Simulation summary

hybrid DFT (HSE06) run on wurtzite CdSe, O interstitial finished: d_NN(O–Se) at q = +1 = 1.73 Å, d_NN(O–Se) at q = 0 = 1.79 Å